DFT results

According to r2SCAN+U, tetragonal Cr2ReO6 (space group No. 136) (calculated at 300 K) has a κ_L,a of 36 W m-1 K-1, a lattice thermal conductivity along the b axis of 36 W m-1 K-1 and a κ_L,c of 44 W m-1 K-1.
At the r2SCAN level, tetragonal PbS2 (space group No. 140) shows an average self-force constant of Pb of 41 N/m and an average self-force constant of S of 111 N/m.
According to r2SCAN+U, hexagonal KMn(CO3)F (space group No. 188) has a mean atomic volume of 13.7 Å^3/atom.
According to r2SCAN+SOC, hole carriers in rhombohedral ordered Ba0.5Sr0.5S (space group No. 166) has a Seebeck coefficient at 300 K and a carrier concentration of 1e+18 cm⁻³ of 565 μV/K, a Seebeck coefficient at 300 K and a carrier concentration of 1e+19 cm⁻³ of 369 μV/K, a Seebeck coefficient at 300 K and a carrier concentration of 1e+20 cm⁻³ of 191 μV/K and a Seebeck coefficient at 300 K and a carrier concentration of 1e+21 cm⁻³ of 86 μV/K.
According to HSE06, monoclinic Ag2Mo3Te3O16 (space group No. 5) has a clamped-ion dielectric permittivity ε(∞) of 4.38, an index of refraction of 2.09, a birefringence δ of 0.106, a reflectivity below the band gap of 0.125 and an optical polarizability of 43.3 Å³ per formula unit.
At the r2SCAN level, tetragonal EuIrSi3 (space group No. 107) shows a mean CLTE (1000 K) of 10.9 ppm/°C and a mean CLTE (1300 K) of 11.0 ppm/°C.
According to HSE06+SOC, conduction electrons in orthorhombic Te2SO7 (space group No. 31) has a peak thermoelectric power factor per relaxation time at 300 K of 14 ×10¹⁰ W/(m K² s), a peak thermoelectric power factor per relaxation time at 600 K of 30 ×10¹⁰ W/(m K² s) and a peak thermoelectric power factor per relaxation time at 900 K of 37 ×10¹⁰ W/(m K² s).
At the r2SCAN+U level, rhombohedral LiMoO2 (space group No. 166) (calculated at 600 K) shows a frequency at 50% cumulative lattice thermal conductivity of 123 cm-1 and a frequency at 90% cumulative lattice thermal conductivity of 467 cm-1.
At the r2SCAN+U level, MnVO4 (space group Imma) shows a mean atomic volume of 10.6 Å^3/atom.
At the r2SCAN+SOC level, trigonal ZnPdTeO6 (space group No. 163) shows a S_a (undoped, 900 K) of -498 μV/K and an undoped c-axis Seebeck coefficient at 900 K of 231 μV/K.
At the r2SCAN+rVV10 level, tetragonal LiZnPSe4 (space group No. 82) (calculated at 600 K) shows a frequency at 50% cumulative lattice thermal conductivity of 32 cm-1 and a frequency at 90% cumulative lattice thermal conductivity of 75 cm-1.
According to r2SCAN, Ca10(PO4)6Se (space group P-3) has a hull distance of 0.0 meV per atom, an energy of cohesion of 5.85 eV/atom and a mass per unit volume of 3.27 g cm⁻³.